Calculated properties

CrVWO$_{6}$ (space group P4$_{2}$nm) by r2SCAN+U -> D$_{calc}$ 6.71 g/cc, energy relative to the most stable decomposition products -2 meV per atom
Cs$_{2}$WO$_{4}$ (space group C2/m) by DFT-r2SCAN -> D$_{calc}$ 5.21 g/cc, energy relative to the most stable decomposition products -149 meV per atom, energy of cohesion 5.33 eV/atom
BaSc$_{2}$Se$_{4}$ (space group Cmcm) by r2SCAN+rVV10 -> D$_{calc}$ 5.03 g/cc, energy relative to the most stable decomposition products 39 meV per atom, energy of cohesion 5.17 eV/atom
RaBaReO$_{4}$ (space group I4mm) by DFT-r2SCAN -> D$_{calc}$ 9.07 g/cc, energy relative to the most stable decomposition products 39 meV per atom, energy of cohesion 5.62 eV/atom
ScF$_{3}$ (space group P6/mmm) by DFT-r2SCAN -> D$_{calc}$ 2.37 g/cc, energy relative to the most stable decomposition products 9 meV per atom, energy of cohesion 5.91 eV/atom; vs observed: ScF3 (Pm-3m): density 2.5 g/cm³, cohesive energy 5.86 eV per atom (heats of formation)
(H$_{3}$O)BPO$_{4}$(OH)·3H$_{2}$O (space group P1) by r2SCAN+rVV10 -> D$_{calc}$ 2.06 g/cc, energy of cohesion 4.25 eV/atom
ScZrMnNi$_{3}$ (space group R3m) by DFT-r2SCAN -> D$_{calc}$ 7.13 g/cc, energy relative to the most stable decomposition products 17 meV per atom, energy of cohesion 4.88 eV/atom, density of states at the Fermi energy 0.77 per eV per atom
Mn6ZnGaC2 (space group Fm-3m) by DFT-r2SCAN -> D$_{calc}$ 6.52 g/cc, energy of cohesion 4.04 eV/atom, density of states at the Fermi energy 0.35 per eV per atom
Li$_{2}$Y$_{4}$NiO$_{8}$ (space group C2/m) by r2SCAN+rVV10 -> D$_{calc}$ 4.97 g/cc, energy relative to the most stable decomposition products 156 meV per atom, energy of cohesion 6.25 eV/atom
Lu$_{4}$Zn$_{15}$ (space group C2/m) by DFT-r2SCAN -> D$_{calc}$ 8.68 g/cc, energy of cohesion 2.39 eV/atom, density of states at the Fermi energy 0.38 per eV per atom
Ca$_{5}$IrSi$_{2}$ (space group Fmmm) by DFT-r2SCAN -> D$_{calc}$ 3.55 g/cc, energy relative to the most stable decomposition products 92 meV per atom, energy of cohesion 3.83 eV/atom, density of states at the Fermi energy 0.28 per eV per atom
La2IBr2 (space group C2/m) by r2SCAN+rVV10 -> D$_{calc}$ 5.25 g/cc, energy relative to the most stable decomposition products 65 meV per atom, energy of cohesion 4.27 eV/atom
AlPO4 (space group P2/c) by DFT-r2SCAN -> D$_{calc}$ 4.27 g/cc, energy of cohesion 5.61 eV/atom; vs observed: AlPO4 (phase not stated): density 2.59 g/cm³ (288 to 298 K)
La2NiMnO6 (space group P63/mmc) by r2SCAN+rVV10 -> D$_{calc}$ 6.61 g/cc, energy relative to the most stable decomposition products 493 meV per atom, energy of cohesion 5.81 eV/atom, density of states at the Fermi energy 0.11 per eV per atom
CrF$_{3}$ (space group R-3c) by r2SCAN+U -> D$_{calc}$ 3.90 g/cc, energy relative to the most stable decomposition products -209 meV per atom; vs observed: density 3.8 g/cm³ (rhombohedral)
Co2NiGa (space group I4/mmm) by DFT-r2SCAN -> D$_{calc}$ 8.93 g/cc, energy relative to the most stable decomposition products 93 meV per atom, density of states at the Fermi energy 0.73 per eV per atom